Computed values

HSE06-D3//r2SCAN+rVV10 predicts that Br2 adsorbed on fluorinated monoclinic HfO2(-111), with 18.3 F per nm² (coverage 0.76 per nm², intact) (remark: not checked against measurements; the surface is metastable, as it has a lower form) has an adsorption energy (negative if bound) of -0.49 eV.

RPBE gives the N2H4 adsorption complex on clean Pt(111) (coverage 0.94 per nm², intact) (remark: the same calculation in r2SCAN+rVV10 missed its lab check) an adsorption energy (negative if bound) of -0.81 eV.